otherwise clean Ge(001)-(2×1) surface, reaction CH2* → CH* + H* (decomposition of an adsorbed fragment; the group's H moves to a surface Ge atom that is two bonds from its site) bridging the two atoms of one dimer (Ge and Ge), 2.56 nm² surface cell by r²SCAN+rVV10 (remark: not checked against measurements; the initial surface has a lower form; the surface rearranged as it relaxed) => reaction energy for forming the product at the most favorable site found 0.71 eV